Computed values

Calculations on CuNiB in Fdd2, orthorhombic with PBE yield a net spin moment of 0.00 μB/atom.
Calculations on V2PbBaSe6 in P-6m2, hexagonal (under 6 GPa pressure) with PBEsol yield a net spin moment of 0.11 μB/atom.